Simulation summary

| crystal | case | method | remark | reaction energy ΔE for taking up the ligand [eV] |
|---|---|---|---|---|
| fluorinated m-HfO2(-111) with 18.3 F/nm² | reaction Hf(NH2)2* + F* + NH3(g) → Hf(NH2)3* + HF(g) at a top Hf atom (originally bonded to already come out onto the surface, 6.3 Å from its site, and has 6 F), surface: rebuilt, cell area: 1.31 nm² | rev-vdW-DF2//r2SCAN+rVV10 | not checked against measurements; the surface has many rebuilt forms, and lower ones may exist; the surface is metastable, as it has a lower form | 0.65 |
| clean a-Al2O3 | reaction Al* + HCOOH(g) → Al(HCOO)* + H* (on O) at a top Al atom (originally bonded to 3 O), 1.11 nm² slab cell | ωB97M-V//r2SCAN+rVV10 | not checked against measurements; one patch of a glass that a learned potential made | -2.78 |